Computed values

## gas-phase dissociation Cr(CO)5(NCMe) → Cr(CO)4(NCMe) + CO, NCMe: acetonitrile
B2GP-PLYP-D3(BJ)//ωB97X-D3(BJ) results
remark: not checked against measurements
bond dissociation energy at 0 K: 1.73 eV

## the gas-phase dissociation WBr6 → WBr5 + Br
CCSD(T)//ωB97X-D3(BJ) results
remark: not checked against measurements; some of this molecule's thresholds have a large triples correction
bond dissociation energy at 0 K: 1.28 eV

## gas-phase dissociation TeCl(OtBu) → Te(OtBu) + Cl
ωB97M-V//ωB97X-D3(BJ) results
remark: not checked against measurements
bond dissociation energy at 0 K: 2.73 eV

## the gas-phase dissociation PH2(hmds) → PH(hmds) + H, hmds: bis(trimethylsilyl)amido
ωB97M-V//ωB97X-D3(BJ) results
remark: not checked against measurements
bond dissociation energy at 0 K: 3.18 eV

## gas-phase fragmentation Sn(allyl)Cl$_3$ → SnCl$_3$ + allyl
CCSD(T)//ωB97X-D3(BJ) results
remark: not checked against measurements
bond dissociation energy at 0 K: 2.34 eV

## gas-phase dissociation Mo(C2Me2)(CO)5 → Mo(CO)5 + MeC≡CMe, C2Me2: 2-butyne
ωB97M-V//ωB97X-D3(BJ) results
remark: not checked against measurements
bond dissociation energy at 0 K: 1.09 eV

## gas-phase dissociation BMe2(Me-amd) → BMe2 + Me-amd, Me-amd: N,N'-dimethylacetamidinato
ωB97M-V//ωB97X-D3(BJ) results
remark: not checked against measurements
bond dissociation energy at 0 K: 5.15 eV

## the gas-phase dissociation Ir(allyl)(CO)2 → Ir(CO)2 + allyl
CCSD(T)//ωB97X-D3(BJ) results
remark: not checked against measurements
bond dissociation energy at 0 K: 3.53 eV

## gas-phase dissociation Ta(NEt)F3 → Ta(NEt)F2 + F
CCSD(T)//ωB97X-D3(BJ) results
remark: not checked against measurements
bond dissociation energy at 0 K: 6.47 eV

## the gas-phase dissociation ScPhCl2 → ScPhCl + Cl
r2SCAN-D4//ωB97X-D3(BJ) results
remark: not checked against measurements
bond dissociation energy at 0 K: 5.33 eV

## gas-phase dissociation SePhCl → SeCl + Ph
B2GP-PLYP-D3(BJ)//ωB97X-D3(BJ) results
remark: not checked against measurements
bond dissociation energy at 0 K: 3.16 eV

## gas-phase dissociation HfCl3(OEt) → HfCl3 + OEt
CCSD(T)//ωB97X-D3(BJ) results
remark: not checked against measurements; a structure keeps a stray imaginary mode
bond dissociation energy at 0 K: 5.47 eV

## reaction LaCl$_3$(CO)(g) → LaCl$_3$(g) + CO(g)
r2SCAN-D4//ωB97X-D3(BJ) results
remark: not checked against measurements
bond dissociation energy at 0 K: 0.48 eV

## gas-phase dissociation PtHMe(cod) → PtMe(cod) + H, cod: 1,5-cyclooctadiene
B2GP-PLYP-D3(BJ)//ωB97X-D3(BJ) results
remark: not checked against measurements
bond dissociation energy at 0 K: 3.46 eV

## gas-phase dissociation InMe2(nBu) → InMe2 + nBu
CCSD(T)//ωB97X-D3(BJ) results
remark: not checked against measurements
bond dissociation energy at 0 K: 2.60 eV

## reaction Cr(CO)$_4$(PF$_3$)(g) → Cr(CO)$_4$(g) + PF$_3$(g)
ωB97M-V//ωB97X-D3(BJ) results
remark: not checked against measurements
bond dissociation energy at 0 K: 1.49 eV

## gas-phase dissociation PdCp2 → PdCp + Cp
PBE0-D3(BJ)//ωB97X-D3(BJ) results
remark: not checked against measurements; a ground state's spin is unsure; a structure keeps a stray imaginary mode
bond dissociation energy at 0 K: 2.49 eV

## gas-phase dissociation Co(acac)(CO) → Co(acac) + CO, acac: acetylacetonato
PBE0-D3(BJ)//ωB97X-D3(BJ) results
remark: not checked against measurements
bond dissociation energy at 0 K: 1.95 eV

## gas-phase dissociation Cr(CO)5(CNMe) → Cr(CO)4(CNMe) + CO, CNMe: methyl isocyanide
B2GP-PLYP-D3(BJ)//ωB97X-D3(BJ) results
remark: not checked against measurements
bond dissociation energy at 0 K: 2.00 eV

## gas-phase dissociation Ta(CH2SiMe3)Cl4 → Ta(CH2SiMe3)Cl3 + Cl
B2GP-PLYP-D3(BJ)//ωB97X-D3(BJ) results
remark: not checked against measurements
bond dissociation energy at 0 K: 4.03 eV

## gas-phase dissociation BMe3(SMe2) → BMe3 + Me2S
CCSD(T)//ωB97X-D3(BJ) results
remark: not checked against measurements
bond dissociation energy at 0 K: 0.33 eV

## gas-phase dissociation Pt(MeCp)HMe2 → Pt(MeCp)Me2 + H
PBE0-D3(BJ)//ωB97X-D3(BJ) results
remark: not checked against measurements
bond dissociation energy at 0 K: 2.77 eV

## reaction TaCl$_4$(OSiH$_3$)(g) → TaCl$_4$(g) + SiH$_3$O(g)
CCSD(T)//ωB97X-D3(BJ) results
remark: not checked against measurements
bond dissociation energy at 0 K: 4.82 eV

## the gas-phase dissociation AlCl2(iPr-amd) → AlCl(iPr-amd) + Cl, iPr-amd: N,N'-diisopropylacetamidinato
r2SCAN-D4//ωB97X-D3(BJ) results
remark: not checked against measurements
bond dissociation energy at 0 K: 5.29 eV

## gas-phase dissociation La(OH)(OEt)2 → La(OEt)2 + OH
r2SCAN-D4//ωB97X-D3(BJ) results
remark: not checked against measurements
bond dissociation energy at 0 K: 4.97 eV

## gas-phase dissociation Mg(iPr)2 → Mg(iPr) + iPr
PBE0-D3(BJ)//ωB97X-D3(BJ) results
remark: not checked against measurements
bond dissociation energy at 0 K: 1.85 eV

## reaction BH$_2$(NiPr$_2$)(g) → BH$_2$(g) + NiPr$_2$(g)
r2SCAN-D4//ωB97X-D3(BJ) results
remark: not checked against measurements
bond dissociation energy at 0 K: 5.23 eV

## removal of the hexamethyldisilazide ligand from PH$_2$(hmds) in the gas phase, leaving PH$_2$, hmds: bis(trimethylsilyl)amido
r2SCAN-D4//ωB97X-D3(BJ) results
remark: not checked against measurements
bond dissociation energy at 0 K: 3.06 eV

## gas-phase dissociation SnCl2(NMe3) → SnCl2 + NMe3
CCSD(T)//ωB97X-D3(BJ) results
remark: not checked against measurements
bond dissociation energy at 0 K: 1.23 eV

## the gas-phase dissociation YCl2(OSiMe3) → YCl(OSiMe3) + Cl
r2SCAN-D4//ωB97X-D3(BJ) results
remark: not checked against measurements
bond dissociation energy at 0 K: 5.29 eV

## gas-phase dissociation CrCp(OH) → Cr(OH) + Cp
r2SCAN-D4//ωB97X-D3(BJ) results
remark: not checked against measurements
bond dissociation energy at 0 K: 3.11 eV

## gas-phase dissociation LaH(iPr)2 → La(iPr)2 + H
r2SCAN-D4//ωB97X-D3(BJ) results
remark: not checked against measurements
bond dissociation energy at 0 K: 2.87 eV